Simulation summary

1. ZrZnPbAl in Pmmm: HSE06 density of states N(E) averaged over approximately E_F ± 0.2 eV 0.355 states/eV per atom
2. YCu2Sn2 in No. 129, (001) in-plane biaxial strain of -2%: HSE12s (remark: doubtful) elastic strain energy 6.669 meV atom⁻¹